First-principles data

Crystal  Space group  Case  Functional  Calculated bandgap energy [eV]
NaAlSTe  I212121  -  M11  8.03
RhC6N6H3  P-31m  +1.2% biaxial strain in the (0001) plane  r2SCAN  5.67
CH3SiNO  Pnma  -2% biaxial strain in the (001) plane  HSE06+D3  7.14
Au1 Cs1 Se3 U1  Cmcm, no. 63  -  TM  0.00
Mg2SnCdSe4  C2/m  on the lattice of Mg2SnZnSe4  HSE06  0.72
Al3 Mo2 W3  Cmm2, no. 35  -  r²SCAN+SOC  0.00
Al1 Fe2 Zn1  I4/mmm, no. 139  (110)-layered antiferromagnetic order  HSE12  0.00
Ag2 Al1  Pmmn, no. 59  -  LDA  0.00
Y2Mo2O7  Fd-3m  -1% biaxial strain in the (001) plane  HSE06  0.00
Ag4 Ge1 S6 Si1  P1, no. 1  ε_[100] = +2%, uniaxial  B1WC  1.83
Cd1 In4 La4 Mg4 Zn3  P-43m, no. 215  -  HSE06  0.00
Se6 Ta1 Ti1 Zr1  P3m1, no. 156  (0001)-plane biaxial strain: -1.5%  PBEsol+DMFT  0.00